orthorhombic Ru4CoNiAl6 [Cmmm] | PBEsol | volume 12.7 Å³/atom